* amorphous InGaZnO4 of low density (5.24 g/cm³), Ga atom (bonded to 4 O at 1.81 to 1.87 Å) (the lower in coupling of 2 such), defect-free, quenched sample 5: r2SCAN with semicore states (remark: such values missed their lab check; a learned potential made the glass) ⁷¹Ga quadrupolar coupling constant C_Q -6.1 MHz